Simulation summary

We ran r2SCAN+rVV10 on Y$_{15}$Bi$_{4}$Mg$_{5}$AsSe$_{15}$(01$\bar{1}$8) surface in R$\bar{3}$m, #166 and found that its γ$_{surf}$ is 0.68 J/m^2. We ran DFT-r2SCAN on Cu2ZnTiTe4 in I-4 and found that its magnetic moment is 0.00 μB per atom.